Simulation summary

We ran r2SCAN+D3(BJ) on C₈H₁₄O₄ (P1) (+1% biaxial strain in the (010) plane) (remark: doubtful) and found that its directionally averaged hole effective mass (harmonic mean) is 3.740 mₑ.